NaAgGaBO4 [#82] by r²SCAN -> mixing energy relative to Ag2GaBO4 and Na2GaBO4 in the I-4 structure -1.580 meV atom⁻¹